DFT results

compound  space group  case  method  remark  result
Pnnm PtO₂(100) on top of Cmcm YBO₃(100), coincidence cell 2  -  -  r2SCAN+rVV10 with HSE06 band edges  -  valence band lineup (PtO₂ measured from YBO₃) 1.09 eV; conduction band lineup (PtO₂ measured from YBO₃) -3.92 eV
Zn(0001) on CaO(001) (rock salt structure)  -  -  r2SCAN+rVV10 with HSE06 band edges  -  n-type Schottky barrier height 2.74 eV
P3̄m1 Er₂O₂Se(011̄1) on top of P4₂/mnm TiO₂(100)  -  -  r2SCAN+rVV10 with HSE06 band edges  4f levels left out  valence band lineup (Er₂O₂Se measured from TiO₂) 2.64 eV; conduction band lineup (Er₂O₂Se measured from TiO₂) 2.24 eV
I4₁/a BaMoO₄(001)/I4/mmm BaO₂(001)  -  -  r2SCAN+rVV10  -  W_sep 0.719 J/m^2; shortest interatomic distance across the interface 2.74 angstrom; interface dipole barrier 0.569 eV
NbTa₃  P4/mmm  partner: MgO(001), face: (0 0 1)  r2SCAN+rVV10  -  r2SCAN+rVV10 work of adhesion to MgO(001) 0.86 J/m^2; ratio of work of adhesion to work of cohesion for the interface with MgO(001) (DFT, r2SCAN+rVV10) 0.15
vertical BiTeI/BiOI heterostructure of monolayers  -  -  r2SCAN+rVV10  -  interlayer binding energy 10.6 meV Å⁻²; d_interlayer 3.74 angstrom; interfacial dipole step ΔV 0.0228 eV
Im3̄m K(100)/F4̄3m GaP(100), coincidence cell 2  -  -  r2SCAN+rVV10  -  shortest interatomic distance across the interface 3.11 angstrom; interface dipole barrier -3.32 eV
P21/c LaTaO4(001) on Pmc21 AlGaN2(100) [wurtzite (11-20)]  -  -  r2SCAN+rVV10 with HSE06 band edges  -  valence band lineup (LaTaO₄ measured from AlGaN₂) -1.08 eV; conduction band lineup (LaTaO₄ measured from AlGaN₂) -0.470 eV
P6₃/mmc Ti₂InN(0001)/Fm3̄m ThO₂(111), coincidence cell 2  -  -  r2SCAN+rVV10  -  shortest interatomic distance across the interface 2.12 angstrom; interface dipole barrier 2.56 eV
F-43m BAs(110) on Pna21 ZnSiN2(010)  -  -  r2SCAN+rVV10  -  W_sep 1.78 J/m^2; shortest interatomic distance across the interface 1.42 angstrom; interface dipole barrier 0.776 eV
Pnma GeSe(001)/Pnnm InS(100), coincidence cell 2  -  -  r2SCAN+rVV10  -  W_sep 0.618 J/m^2; shortest interatomic distance across the interface 2.37 angstrom; interface dipole barrier -1.67 eV
LaGaO₃/Y₀.₅La₀.₅ScO₃ heterostructure, coherently strained to (001)-oriented SrTiO₃  -  -  a dielectric-dependent hybrid with spin–orbit coupling  -  valence band lineup (LaGaO3 measured from Y0.5La0.5ScO3) -0.0928 eV; computed band gap Eg of LaGaO₃ 5.78 eV; computed band gap Eg of Y0.5La0.5ScO3 6.37 eV
WO₃(010) with an Au(001) overlayer  -  -  r2SCAN+rVV10  -  vertical distance across the interface 1.88 angstrom
I4/mcm Co₂B(101)/P6̄m2 WC(101̄0)  -  -  r2SCAN+rVV10  -  W_sep 4.77 J/m^2; shortest interatomic distance across the interface 1.63 angstrom; Φ(Co₂B) − Φ(WC) -0.937 eV
Ti₂SrSb₂O  P4/mmm  -  r²SCAN  -  volume 22.2 Å3/atom
Nb3Ti on amorphous Al2O3  -  -  r²SCAN  a learned potential made the glass  vacuum work function of the separated metal slab 3.73 eV; work per unit area to separate the interface without relaxation 3.38 J/m^2